{"compound": "Cr2 O6 V1", "space_group": "C2/m, #12", "method": "r2SCAN+U", "mass density [g/cm³]": 4.80, "total density of states (TDOS) at E_F [per eV per atom]": 0.192}
{"compound": "Ca2 Cl1 O3 V1", "space_group": "P4/nmm, #129", "method": "r2SCAN", "mass density [g/cm³]": 3.55, "energy above the lowest-energy combination of other phases [meV per atom]": 41, "cohesive energy of the solid [eV per atom]": 5.57, "total density of states (TDOS) at E_F [per eV per atom]": 0.15}
{"compound": "Ag1 Ga1 I6 Rb2", "space_group": "P2₁/c, #14", "method": "r2SCAN+rVV10", "mass density [g/cm³]": 4.97, "energy above the lowest-energy combination of other phases [meV per atom]": 83, "cohesive energy of the solid [eV per atom]": 2.57}
{"compound": "Be1 Li3 Mn1 N4", "space_group": "P-42m, #111", "method": "PBE", "mass density [g/cm³]": 2.41, "energy above the lowest-energy combination of other phases [meV per atom]": 153, "cohesive energy of the solid [eV per atom]": 4.15}
{"compound": "Ba1 C2 Ni1 O6", "space_group": "P-31c, #163", "method": "r2SCAN", "mass density [g/cm³]": 4.28, "energy above the lowest-energy combination of other phases [meV per atom]": 37, "cohesive energy of the solid [eV per atom]": 5.79}
{"compound": "F6 Ga1 Li1 Mg1", "space_group": "P-31c, #163", "method": "PBE", "mass density [g/cm³]": 3.66, "energy above the lowest-energy combination of other phases [meV per atom]": 0, "cohesive energy of the solid [eV per atom]": 4.41}
{"compound": "Na1 O8 V7", "space_group": "Fmm2, #42", "method": "r2SCAN", "mass density [g/cm³]": 5.33, "cohesive energy of the solid [eV per atom]": 5.80}
{"compound": "RbCaYF6", "space_group": "F-43m", "method": "r2SCAN", "mass density [g/cm³]": 3.17, "energy above the lowest-energy combination of other phases [meV per atom]": 76, "cohesive energy of the solid [eV per atom]": 5.37}
{"compound": "N6 Ta1 Th2 V1", "space_group": "P2₁/c, #14", "method": "r2SCAN", "mass density [g/cm³]": 10.49, "energy above the lowest-energy combination of other phases [meV per atom]": 47, "cohesive energy of the solid [eV per atom]": 6.88}
{"compound": "Co1 H1 O2", "space_group": "P3m1, #156", "system": "no spin", "method": "r2SCAN+rVV10", "mass density [g/cm³]": 5.02, "cohesive energy of the solid [eV per atom]": 4.49, "observed": "Co1 H1 O2 (NaHF2 type, R-3m): density = 4.92 g/cm³ (X-ray density, X-ray powder diffraction)"}
{"compound": "Ba1 O4 Sb2", "space_group": "Pccn, #56", "method": "r2SCAN+rVV10", "mass density [g/cm³]": 6.02, "energy above the lowest-energy combination of other phases [meV per atom]": 60, "cohesive energy of the solid [eV per atom]": 4.71}
{"compound": "Fe1 Mn1 Th1", "space_group": "Imma, #74", "method": "r2SCAN", "mass density [g/cm³]": 10.31, "energy above the lowest-energy combination of other phases [meV per atom]": 70, "cohesive energy of the solid [eV per atom]": 4.56, "total density of states (TDOS) at E_F [per eV per atom]": 0.78}
{"compound": "RbBrCl4", "space_group": "I4/mcm", "method": "r2SCAN+rVV10", "mass density [g/cm³]": 2.70, "cohesive energy of the solid [eV per atom]": 2.11}
{"compound": "Al1 Cr3 Fe4 O12", "space_group": "R32, #155", "method": "r2SCAN+U", "mass density [g/cm³]": 5.08, "energy above the lowest-energy combination of other phases [meV per atom]": 10}
{"compound": "Pd1 S1", "space_group": "P4/mmm, #123", "method": "r2SCAN+rVV10", "mass density [g/cm³]": 4.87, "energy above the lowest-energy combination of other phases [meV per atom]": 367, "cohesive energy of the solid [eV per atom]": 3.86, "total density of states (TDOS) at E_F [per eV per atom]": 0.57, "observed": "Pd1 S1 (P42/m): cohesive energy = 724 kJ/mol (heats of formation); Pd1 S1 (tetragonal, P42/m): density = 6.6 g/cm³ (298.15 K)"}
{"compound": "Cl9 Tl3 W2", "space_group": "R3m, #160", "method": "r2SCAN+U", "mass density [g/cm³]": 5.62, "energy above the lowest-energy combination of other phases [meV per atom]": -12}
{"compound": "N2 Si1 Sr1", "space_group": "Fd-3m, #227", "method": "r2SCAN+rVV10", "mass density [g/cm³]": 4.12, "energy above the lowest-energy combination of other phases [meV per atom]": 394, "cohesive energy of the solid [eV per atom]": 5.15}
{"compound": "B4 Cr1 Hf1", "space_group": "Cmmm, #65", "method": "r2SCAN", "mass density [g/cm³]": 8.54, "cohesive energy of the solid [eV per atom]": 6.46, "total density of states (TDOS) at E_F [per eV per atom]": 0.24}
{"compound": "Mn2 Nb1 Sn1", "space_group": "Fm-3m, #225", "method": "r2SCAN", "mass density [g/cm³]": 8.05, "cohesive energy of the solid [eV per atom]": 4.15, "total density of states (TDOS) at E_F [per eV per atom]": 0.394}
{"compound": "N2 Sb1 U2", "space_group": "I4/mmm, #139", "method": "r2SCAN", "mass density [g/cm³]": 11.04, "energy above the lowest-energy combination of other phases [meV per atom]": -171, "cohesive energy of the solid [eV per atom]": 6.10, "total density of states (TDOS) at E_F [per eV per atom]": 0.47, "observed": "density = 11.116 g/cm³ ((Na0.25Bi0.75)2O2Cl type, X-ray density)"}
{"compound": "Br3 Cs1 Ga1", "space_group": "R-3m, #166", "method": "rev-vdW-DF2", "mass density [g/cm³]": 3.83}
{"compound": "Al2 Ni1 Ti1", "space_group": "Cmcm, #63", "method": "r2SCAN", "mass density [g/cm³]": 4.65, "energy above the lowest-energy combination of other phases [meV per atom]": 45, "cohesive energy of the solid [eV per atom]": 4.68, "total density of states (TDOS) at E_F [per eV per atom]": 0.46}
{"compound": "Br6 Sn1 Th1", "space_group": "P-6, #174", "method": "r2SCAN+rVV10", "mass density [g/cm³]": 5.71, "energy above the lowest-energy combination of other phases [meV per atom]": 22, "cohesive energy of the solid [eV per atom]": 3.86}
{"compound": "ordered Cs₁.₅Rb₁.₅ScCl₆", "space_group": "Ia-3d, #230", "method": "r2SCAN+rVV10", "mass density [g/cm³]": 2.63, "energy above the lowest-energy combination of other phases [meV per atom]": 108, "cohesive energy of the solid [eV per atom]": 3.82}